Calculated properties

According to r2SCAN, Ga substituting for Si in CoPdSi (space group P4/nmm) (1 in 8) has a substitution energy of 0.47 eV.
At the SCAN+rVV10 level, tungsten replacing zirconium in Hf3Zr2CN4 (space group C2/m) (substitution level 1/6) (remark: doubtful: it includes the strain energy of another functional's geometry) shows a substitution energy of 3.27 eV.
At the PBEsol level, hafnium replacing lanthanum (site 1 of 2) in La4MnOSe6 (space group P63mc) (substitution level 1/8) shows a substitution energy of 2.70 eV.
At the SCAN+rVV10 level, tin replacing aluminum in Sc3InAl2N6 (space group Pmmm) (substitution level 1/8) (remark: doubtful: it includes the strain energy of another functional's geometry) shows a substitution energy of 3.97 eV.